Calculations on CsGdTe4 (space group P4/nbm, #125) with DFT-r2SCAN yield an average volume per atom of 38.2 Å3/atom.
Calculations on Sr7Se2Cl10 (space group C2/m, #12) with DFT-PBE yield an average volume per atom of 32.7 Å3/atom.
Calculations on (SClF2)(AsF6) (space group P2_1, #4) with r²SCAN+D4 yield a mass per unit volume of 2.87 g/cm3 and a ΔE vs. competing phases of 16 meV/atom.
With DFT-PBE, we obtain for ZnP2O6 (space group I4_122, #98) a mass per unit volume of 1.44 g/cm3, a ΔE vs. competing phases of 49 meV/atom and a cohesion energy of 4.94 eV atom⁻¹. Experimentally, ZnP2O6 (amorphous) has a density of 2.88 g/cm³ (melt-quenched glass).